Calculated properties

According to rev-vdW-DF2, the band of the Si-O stretch of O bonded to Hf and Si (mixed with the bend of OH bonded to Hf and Si; one mode per cell) at the reacting site after the step O-HfCl2(OH)* + H2O → O-HfCl(OH)2* + HCl (earlier: HfCl4 binds at O-H and loses Cl as HCl, then H2O replaces the grafted group's Cl with OH, releasing HCl) on α-cristobalite SiO2(101) with 4.9 single silanols per nm² (1.6 nm² cell) (remark: not checked against measurements; the product may have lower forms) has an out-of-plane IR intensity per cell of 92 km/mol.